- LiO2Ti (#141), on the lattice of LiInO2: GGA-PBEsol DOS within ~0.2 eV of E_F 0.502 states/eV per atom, spin polarization near E_F 81.66 %, highest spin magnetic moment among all atomic sites 0.821 Bohr magnetons
- hexagonal close-packed Lu: LDA DOS within ~0.2 eV of E_F 1.577 states/eV per atom, mean carrier speed at the Fermi energy 3.297 10⁵ m/s
- L12 ScPd3 (Pm-3m): GGA-PBE DOS within ~0.2 eV of E_F 0.647 states/eV per atom, mean carrier speed at the Fermi energy 3.666 10⁵ m/s
- B2 PtSc: rev-vdW-DF2 DOS within ~0.2 eV of E_F 0.598 states/eV per atom, mean carrier speed at the Fermi energy 7.480 10⁵ m/s
- AsB3N4 (#215): GGA-PBEsol DOS within ~0.2 eV of E_F 0.288 states/eV per atom
- L10 PdZn: GGA-PBEsol DOS within ~0.2 eV of E_F 0.214 states/eV per atom, mean carrier speed at the Fermi energy 10.89 10⁵ m/s, arithmetic mean of the Voigt and Reuss shear moduli 57.72 GPa, aggregate Young's modulus Y (VRH) 155.3 GPa, C11 246.8 GPa, C12 107.9 GPa
- B1 CHf: r²SCAN DOS within ~0.2 eV of E_F 0.120 states/eV per atom
- Ga2P3Sb (#119), on the lattice of Ga2AlP3: GGA-PBEsol DOS within ~0.2 eV of E_F 0.477 states/eV per atom
- CaP2Ru2 (#139): r²SCAN DOS within ~0.2 eV of E_F 0.255 states/eV per atom, free-carrier plasma energy averaged over all directions 4.220 eV, Drude ħω_p (ab-plane component) 3.878 eV, free-carrier plasma energy in the c direction 4.832 eV, ρ_0λ averaged over transport directions 18.48 10⁻¹⁶ Ω m², (ρλ)_ab 21.49 10⁻¹⁶ Ω m²
- CSiW2 (#187): WC DOS within ~0.2 eV of E_F 0.323 states/eV per atom, mean carrier speed at the Fermi energy 4.887 10⁵ m/s
- Ni2Al3 (P-3m1), on the lattice of Pt2Al3: GGA-PBE DOS within ~0.2 eV of E_F 0.293 states/eV per atom
- AgAl2Cu (#156): WC (remark: doubtful) DOS within ~0.2 eV of E_F 0.273 states/eV per atom
- kotulskite (PdTe), -2.4% uniaxial strain along [0001]: r²SCAN DOS within ~0.2 eV of E_F 0.483 states/eV per atom, mean carrier speed at the Fermi energy 6.112 10⁵ m/s, free-carrier plasma energy averaged over all directions 6.000 eV, Drude ħω_p (ab-plane component) 5.464 eV, free-carrier plasma energy in the c direction 6.949 eV, ρ_0λ averaged over transport directions 9.376 10⁻¹⁶ Ω m²
- fluorite-type PtAl2 (Fm-3m), at 3 GPa: GGA-PBEsol DOS within ~0.2 eV of E_F 0.387 states/eV per atom, mean carrier speed at the Fermi energy 9.981 10⁵ m/s, free-carrier plasma energy averaged over all directions 8.050 eV, ρ_0λ averaged over transport directions 8.098 10⁻¹⁶ Ω m²
- Ni3CdN (Pm-3m): r²SCAN DOS within ~0.2 eV of E_F 0.574 states/eV per atom, free-carrier plasma energy averaged over all directions 3.570 eV, ρ_0λ averaged over transport directions 13.67 10⁻¹⁶ Ω m²
- Cu3Au-type Cu3Pd, +1.6% biaxial strain in the (001) plane: WC DOS within ~0.2 eV of E_F 0.375 states/eV per atom